Simulation summary

crystal; case; method; remark; apparent activation barrier, referenced to the gas-phase reactant [eV]
N₂O* → NO* + N* on Mo(110) precovered with 10.7 CO/nm²; simulation cell of 1.12 nm² in the surface plane; rev-vdW-DF2; "this method missed its lab check on clean surfaces' barriers; the barrier may be too high, as the path starts above the reactants' lowest state; any barrier to entering the layer is left out"; -0.73
dissociation of adsorbed H₂O into OH* and H* on Ru(0001) bearing 1.3 2,3-dimethyl-1,3-butadiene per nm²; 1.59 nm² cell, dmbd: 2,3-dimethylbutadiene; optB88-vdW//rev-vdW-DF2; "the same calculation in rev-vdW-DF2 missed its lab check on clean surfaces' barriers; any barrier to entering the layer is left out"; 0.20